DFT results

Compound  Space group  Case  Method  Remark  Result
LuYPCl  R3m  (11-20) face, 5.9 Å film  DFT-PBEsol  -  mean distance to the nearest neighbour 2.658 Å; distance between the film's outermost nuclei 4.192 Å; shortest distance between two atoms 2.580 Å
AuCuSn<sub>2</sub>  P-3m1  (10-10) face, 11.0 Å film  DFT-PBEsol  -  mean distance to the nearest neighbour 2.644 Å; distance between the film's outermost nuclei 9.390 Å; shortest distance between two atoms 2.608 Å
fcc cobalt metal  -  (110) face, 12.4 Å film  DFT-PBE  -  mean distance to the nearest neighbour 2.427 Å; distance between the film's outermost nuclei 10.98 Å; shortest distance between two atoms 2.372 Å
Pb2SSe  P4/mmm  (110) surface, 6.0 Å film  DFT-PBEsol  -  mean distance to the nearest neighbour 2.733 Å; distance between the film's outermost nuclei 2.856 Å; shortest distance between two atoms 2.662 Å
TiSi  Cmmm  (010) surface, 6.2 Å film  DFT-PBEsol  -  mean distance to the nearest neighbour 2.622 Å; distance between the film's outermost nuclei 4.108 Å; shortest distance between two atoms 2.621 Å
NbMoCN  P6<sub>3</sub>mc  (11-20) face, 5.9 Å film  DFT-PBE  -  mean distance to the nearest neighbour 2.070 Å; distance between the film's outermost nuclei 4.141 Å; shortest distance between two atoms 1.993 Å
CdI2-type hafnium(IV) sulfide  -  2D sheet, 2 layers  PBE+D3(BJ)  -  mean distance to the nearest neighbour 2.538 Å; height between the outermost atoms 8.698 Å; mean spacing of the layers 5.789 Å
MoSeTe  P-3m1  2D sheet, 3 layers  rev-vdW-DF2  -  mean distance to the nearest neighbour 2.610 Å; height between the outermost atoms 17.07 Å; mean spacing of the layers 6.787 Å
Sn2ZnO3  P21/m  sheet, 2 layers  PBE+D3(BJ)  -  mean distance to the nearest neighbour 2.076 Å; height between the outermost atoms 7.448 Å; mean spacing of the layers 4.733 Å
CdZnSSe  R3m  (11-20) surface, 4.1 Å film  DFT-PBEsol  -  mean distance to the nearest neighbour 2.334 Å; distance between the film's outermost nuclei 2.452 Å; shortest distance between two atoms 2.259 Å
CuPt-ordered InGaSb<sub>2</sub>  -  (11-20) face, 9.1 Å film  DFT (r2SCAN)  -  mean distance to the nearest neighbour 2.697 Å; distance between the film's outermost nuclei 7.655 Å; shortest distance between two atoms 2.644 Å
FeTi<sub>2</sub>S<sub>4</sub>  C2/m  (001) face, 15.2 Å film  DFT-PBEsol  doubtful  mean distance to the nearest neighbour 2.275 Å; distance between the film's outermost nuclei 14.58 Å; shortest distance between two atoms 2.212 Å
zirconium orthogermanate (ZrGeO<sub>4</sub>)  I-4m2  (100) face, 3.8 Å film  DFT-PBEsol  -  mean distance to the nearest neighbour 1.871 Å; distance between the film's outermost nuclei 3.075 Å; shortest distance between two atoms 1.815 Å
TiS  P-6m2  (11-20) surface, 6.4 Å film  DFT-PBEsol  -  mean distance to the nearest neighbour 2.388 Å; distance between the film's outermost nuclei 5.186 Å; shortest distance between two atoms 2.361 Å
Ru2Ni  P-3m1  (11-20) surface, 3.9 Å film  DFT-PBEsol  -  mean distance to the nearest neighbour 2.419 Å; distance between the film's outermost nuclei 2.404 Å; shortest distance between two atoms 2.295 Å
Au<sub>4</sub>O<sub>3</sub>S<sub>3</sub>  C2  (100) face, 17.1 Å film  DFT (LDA)  -  mean distance to the nearest neighbour 2.089 Å; distance between the film's outermost nuclei 17.02 Å; shortest distance between two atoms 1.921 Å
MgCdZnO<sub>3</sub>  P3m1  (11-20) face, 9.3 Å film  DFT-PBEsol  -  mean distance to the nearest neighbour 2.039 Å; distance between the film's outermost nuclei 8.117 Å; shortest distance between two atoms 1.891 Å
SnGeBr<sub>2</sub>I<sub>2</sub>  P2/m  2D sheet, 1 layer  rVV10  -  mean distance to the nearest neighbour 2.977 Å; height between the outermost atoms 3.937 Å; lattice constant a 4.272 Å; lattice constant b 7.455 Å
SnSSe  C2/m  2D sheet, 2 layers  PBE+D3(BJ)  -  mean distance to the nearest neighbour 2.629 Å; height between the outermost atoms 9.202 Å; mean spacing of the layers 5.950 Å
WMoGe2Si2  P4mm  (110) surface, 7.0 Å film  DFT-PBE  -  mean distance to the nearest neighbour 2.564 Å; distance between the film's outermost nuclei 5.107 Å; shortest distance between two atoms 2.503 Å
Hf<sub>2</sub>Nb<sub>3</sub>  Fmmm  (010) face, 7.4 Å film  DFT-PBE  -  mean distance to the nearest neighbour 2.827 Å; distance between the film's outermost nuclei 4.999 Å; shortest distance between two atoms 2.725 Å
HfV<sub>3</sub>  Cmmm  (100) face, 9.2 Å film  DFT-PBEsol  -  mean distance to the nearest neighbour 2.432 Å; distance between the film's outermost nuclei 8.104 Å; shortest distance between two atoms 2.279 Å
magnesium monosulfide (MgS)  -  slab model of the (001) surface, about 10 Å thick, with Mn for the outermost Mg  DFT-PBEsol  -  mean distance to the nearest neighbour 2.500 Å; height between the outermost atoms 7.857 Å; distance from a replaced site to the nearest atom of the rest of the film 2.450 Å
dipotassium hexachlorotungstate (K<sub>2</sub>WCl<sub>6</sub>)  Fm-3m  (111) face, 5.8 Å film  DFT-PBE  -  mean distance to the nearest neighbour 2.584 Å; distance between the film's outermost nuclei 2.757 Å; shortest distance between two atoms 2.387 Å